| compound | space group | system | functional | remark | principal ¹⁷O hyperfine value (smallest in size) [MHz] | principal ¹⁷O hyperfine value (middle in size) [MHz] | principal ¹⁷O hyperfine value (largest in size) [MHz] | core-polarization part of the isotropic ¹⁷O hyperfine coupling [MHz] |
|---|---|---|---|---|---|---|---|---|
| quartz (O₂Si) | P3₂21, trigonal | N_O-B_Si associate, charge 0, spin 1, about C1 symmetry, nucleus: O with 2 Si at 1.59 to 1.62 Å, 2.73 Å from the atom with the most spin | HSE | the ground state is unsure; HSE06, which gave the structure, may spread the hole too far | 1.08 | 2.06 | -5.70 | 2.14 |